Simulation summary

With DFT-LDA, we obtain for ordered GaTeCl0.5Br0.5 (Cm) (remark: doubtful: it includes the strain energy of another functional's geometry) a ΔH_f of -0.7 eV/atom.